the gas-phase abstraction Ru(acac)3 + OH → Ru(CH3C(O)CHC(CH2)O)(acac)2 + H2O (acac: acetylacetonate) was studied in transition-state theory with Eckart tunneling on r2SCAN-D4//ωB97X-D3(BJ) (remark: not checked against measurements; overstated, as the saddle lies below the reactants), where its log10 of the rate constant in cm³ molecule⁻¹ s⁻¹ (100 °C, high-pressure limit) equals -9.3, its log10 of the rate constant in cm³ molecule⁻¹ s⁻¹ (200 °C, high-pressure limit) equals -9.3, its log10 of the rate constant in cm³ molecule⁻¹ s⁻¹ (300 °C, high-pressure limit) equals -9.7 and its log10 of the rate constant in cm³ molecule⁻¹ s⁻¹ (400 °C, high-pressure limit) equals -10.1.